First-principles data

## VNiLa₂O₆ (R3̄), pressurized to 4.5 GPa
r²SCAN results
unit-cell parameter a: 5.503 Å
c: 13.19 Å
ρ: 6.963 g/cm^3
mean NN distance: 2.019 Å
minimum first-shell coordination distance d_min of O: 1.911 Å
largest O–ligand distance in the first coordination shell: 2.017 Å

## AlHg₂AgSe₂S₂ (P1)
PET-OMAD-S (machine-learned potential) results
ΔEf: -0.42 eV per atom

## Ge4Si5C3 (P3m1), +1.6% biaxial strain in the (0001) plane
r²SCAN results
unit-cell parameter a: 3.590 Å
c: 17.54 Å
ρ: 3.961 g/cm^3
mean NN distance: 2.083 Å
minimum first-shell coordination distance d_min of C: 1.889 Å
largest C–ligand distance in the first coordination shell: 2.165 Å

## In₂La₂Ge₂O (I4/mmm)
PBEsol results
lowest optical phonon frequency at Γ (imaginary shown as negative): 59.09 cm⁻¹

## Cu₃LiNa₂Ge₆ (R32)
PBEsol results
computed bandgap energy: 0.00 eV

## Al₂ScInN₄ (I4̄m2)
M11 results
computed bandgap energy: 8.24 eV

## GaAl4PAs4 (R3m), +1.12% shear strain between [1-100] and [11-20]
PBEsol results
remark: doubtful
electron band mass: 0.33 m0

## V2MoS6 (P-1)
PBEsol+DMFT results
largest long-lived d-shell local moment in the paramagnetic state: 0.616 μB
maximum equal-time d-shell moment: 1.862 μB
quasiparticle mass enhancement factor m*/mb: 1.427

## YGa (Cmcm), -1% uniaxial strain along [100]
BEEF-vdW results
density of states N(E) averaged over approximately EF ± 0.2 eV: 0.871 states/eV per atom
average band velocity magnitude at EF: 2.921 10⁵ m/s

## Rh₂Mo₂WNb (Imm2)
r²SCAN results
ΔEf: 0.05 eV per atom

## Ti2PtSe6 (C2/m), at 4.5 GPa
rVV10 results
density of states N(E) averaged over approximately EF ± 0.2 eV: 0.254 states/eV per atom

## Hf₂PbSrO₆ (P4/mmm)
rev-vdW-DF2 results
remark: doubtful
electron band mass: 0.47 m0

## Ga₂Al₂S₅Se (C2)
r²SCAN results
average volume per atom: 18.2 Å³/atom

## NbGaBa₂O₆ (Fm3̄m)
RPA@r2SCAN results
ΔEf: -2.94 eV per atom

## Al₃NiCuIrLa₃ (P6̄2m)
HSE06 results
density of states N(E) averaged over approximately EF ± 0.4 eV: 0.547 states/eV per atom

## SnSi₃O₈ (C2), +4.5% (001) biaxial strain
MACE-MPA-0+D3(BJ) (machine-learned potential) results
mean in-plane stress σ∥ (positive = tensile): 0.900 GPa